r²SCAN+rVV10 run on cubic TaN(100) on orthorhombic Ta3S2(010) finished: work of separation per unit area = 1.07 J/m2, shortest interatomic distance across the interface = 2.53 Å, work function difference (TaN minus Ta3S2) = -1.85 eV